Computed values

(001)-oriented monoclinic P21/c ZrO2 between two O-ended IrO2(100) electrodes, short-circuited, 8 cation planes thick, clamped to the polar phase's lattice, twofold axis a along the polar phase's long axis, rutile IrO2 strained to fit the film, single domain | RPBE on r2SCAN+rVV10 geometries (remark: not checked against measurements; an electrode reconstructed; an electrode reconstructed in the reference capacitor; an interface reacted in the reference capacitor; the film didn't stay polar in the reference capacitor) | energy relative to the same capacitor with a film that started polar: -12 meV per formula unit